DFT results

- ordered Mg0.5Zn0.5BeSe2 (space group I-4, no. 82): LDA average ε∞ 6.153, long-wavelength index of refraction (isotropic average) 2.481, birefringence (ne − no) -0.038
- Ca3BSbO3 (space group P63/mmc): AM05 average ε∞ 5.576, long-wavelength index of refraction (isotropic average) 2.361, birefringence (ne − no) -0.124
- Na2ZnGeSeS3 (space group Cm, no. 8): PBEsol (remark: doubtful) average ε∞ 5.443, long-wavelength index of refraction (isotropic average) 2.333
- ordered CuIn0.5Al0.5S2 (space group I-42m, no. 121): PBEsol (remark: doubtful) average ε∞ 8.292, long-wavelength index of refraction (isotropic average) 2.880
- Bi2GeO5 (space group Cmc21, no. 36): r²SCAN average ε∞ 4.835, long-wavelength index of refraction (isotropic average) 2.199
- ordered RbIBr0.5Cl1.5 (space group R3m, no. 160): PBEsol average ε∞ 3.594, long-wavelength index of refraction (isotropic average) 1.896, birefringence (ne − no) 0.531
- Li7TaO6 (space group R3), +2.4% uniaxial strain along [0001], other dimensions held: r²SCAN+D3(BJ)-ATM average ε∞ 3.231, long-wavelength index of refraction (isotropic average) 1.798, birefringence (ne − no) 0.054
- ordered NaIn2I0.5Cl2.5 (space group C2/m, no. 12): r²SCAN average ε∞ 4.849, long-wavelength index of refraction (isotropic average) 2.202
- ordered Al0.75Ga0.25O (space group P1, no. 1), +2.4% [001] uniaxial strain: r²SCAN+D3(BJ) average ε∞ 3.913, long-wavelength index of refraction (isotropic average) 1.978
- ZnInGaSe3Te (space group P1, no. 1): PBEsol (remark: doubtful) average ε∞ 8.670, long-wavelength index of refraction (isotropic average) 2.945
- Cs4SiCN4 (space group C2/m, no. 12): PBEsol (remark: doubtful) average ε∞ 3.484, long-wavelength index of refraction (isotropic average) 1.866
- CsKWO2F4 (space group Cm, no. 8): r²SCAN+D3(BJ)-ATM average ε∞ 2.444, long-wavelength index of refraction (isotropic average) 1.563
- BaAlGaSe4 (space group Ama2, no. 40): r²SCAN+D4 average ε∞ 5.005, long-wavelength index of refraction (isotropic average) 2.237
- ordered Ba0.5Sr0.5Te (space group P4/mmm, no. 123), at 3 GPa: PBEsol (remark: doubtful) average ε∞ 6.683, mean phonon thermal conductivity κph at a temperature of 300 K 9.370 W/m-K, κ_lat ⊥ c at 300 K 9.805 W/m-K, lattice contribution to the c-axis thermal conductivity at 300 K 8.500 W/m-K, Tr(κL)/3 at 300 K with zero isotopic mass variance 9.565 W/m-K, long-wavelength index of refraction (isotropic average) 2.585
- ordered YAgTe1.5Se0.5 (space group Cm, no. 8): PBEsol (remark: doubtful) average ε∞ 11.68, long-wavelength index of refraction (isotropic average) 3.418
- Ba2LaTaO6 (space group C2/m): r²SCAN average ε∞ 4.312, long-wavelength index of refraction (isotropic average) 2.077
- ordered Cs0.5K0.5Br (space group R-3m, no. 166): r²SCAN average ε∞ 2.468, long-wavelength index of refraction (isotropic average) 1.571, birefringence (ne − no) 0.008
- KTaO3 (space group Pm-3m), started as P4mm: r²SCAN average ε∞ 4.909, long-wavelength index of refraction (isotropic average) 2.216, birefringence (ne − no) 0.000 [observed: electronic permittivity = 4.592, refractive index = 2.24 (cubic perovskite, at 633 nm, 298 K)]
- Rb2AcYTe4 (space group P2/m, no. 10): r²SCAN average ε∞ 5.357, long-wavelength index of refraction (isotropic average) 2.314
- Cd3AsBr3 (space group Pm, no. 6): PBEsol (remark: doubtful) average ε∞ 5.423, long-wavelength index of refraction (isotropic average) 2.329
- NaAuBaTeSe (space group P2, no. 3), -2.4% [010] uniaxial strain: r²SCAN+D3(BJ) average ε∞ 5.404, long-wavelength index of refraction (isotropic average) 2.325
- Rb2NaRhI2Br4 (space group C2/m, no. 12): r²SCAN average ε∞ 3.480, long-wavelength index of refraction (isotropic average) 1.866
- ordered Mg0.25Cd0.75S0.5Se0.5 (space group Fmm2, no. 42): PBEsol (remark: doubtful) average ε∞ 6.192, mean phonon thermal conductivity κph at a temperature of 300 K 5.421 W/m-K, Tr(κL)/3 at 300 K with zero isotopic mass variance 5.526 W/m-K, long-wavelength index of refraction (isotropic average) 2.488
- MgSiAsP (space group I212121): SOGGA (remark: doubtful) average ε∞ 9.695, long-wavelength index of refraction (isotropic average) 3.114